Calculated properties

r2SCAN gives Mg at the Σ5 (210)[001] symmetric tilt grain boundary in fcc Al (substituting on the most compressed Al site, one solute atom per 0.89 nm²) (remark: this method missed its lab check) a segregation energy from a substitutional site in bulk Al (negative if bound) of 0.02 eV.